Calculations on rhombohedral CuSbOSe [No. 160] (under 8 GPa) with PBEsol yield a volumetric strain of -8.362 %.